Calculated properties

TaFeP [Pnma] was studied in DFT (LDA), where its N(E) within ~0.4 eV of EF equals 0.440 states/eV per atom.